When Be-for-B substitution in a suspended h-BN monolayer is calculated with r2SCAN+rVV10 (remark: depends on the cell's size; such values missed their lab check), the (1+/0) donor level above the valence band is -0.45 eV and the Fermi-level position of the +1/0 charge-state transition, with the vacuum level as zero is -6.49 eV.

We ran dielectric-dependent range-separated hybrid r2SCAN on intralayer interstitial Mo in free-standing monolayer MoTe₂ (2H phase) (remark: a charge is only barely stable; such values missed their lab check) and found that its (2+/1+) double donor level above the valence band is 0.02 eV, its (2+/1+) double donor level below the conduction band is 1.89 eV and its Fermi-level position of the +2/+1 charge-state transition, with the vacuum level as zero is -5.38 eV.

We ran HISS on the point defect Feᵢ in beta-Si₃N₄ (spin-polarized, total moment 2 μB at charge state 0 and 3 μB at charge state -1, not the lowest-energy structure but a metastable one at charge state -1) (remark: this method missed its lab check) and found that its (0/1−) acceptor level above the valence band is 5.85 eV and its (0/1−) acceptor level below the conduction band is 0.77 eV.

When Ge on C's site in B4C (Cm) (on the 2a site with 6 B neighbours at a mean 1.74 Å) is calculated with DD-RSH-CAM (remark: a charge may not be stable), the (0/2−) transition level above the valence band is 3.91 eV and the (0/2−) transition level below the conduction band is 0.10 eV.

We ran G₀W₀@r2SCAN + r2SCAN relaxation energies on the point defect Cu(C) in β-SiC (remark: less sure for a partly filled d or f shell; a lower state may be missing; not converged with the cell's size; not checked against measurements) and found that its (2+/1+) double donor level above the valence band is 1.47 eV.

When the point defect Re(Mo) in 2H-MoSe₂ is calculated with r2SCAN+rVV10 with HSE06 band edges (remark: spin-orbit coupling matters here, and is left out; less sure for a partly filled d or f shell; a charge may not be stable), the (0/1−) acceptor level above the valence band is 1.36 eV and the (0/1−) acceptor level below the conduction band is 0.03 eV.

When the point defect Asᵢ in c-Si (most stable configuration of each charge state) is calculated with DD-r2SCAN, the (1+/0) donor level above the valence band is 0.32 eV, the pressure derivative of the (+1/0) level position above the valence-band maximum is -22 meV/GPa and the pressure coefficient of EC − ε(+1/0) is 5 meV/GPa.

We ran r2SCAN on the point defect V(Si) in sinoite (Si₂N₂O) (net magnetization 1 μB (q = -3), 0 μB (q = -4)) (remark: an unsure charge correction; this method missed its lab check) and found that its (3−/4−) transition level above the valence band is 3.90 eV and its (3−/4−) transition level below the conduction band is 1.73 eV.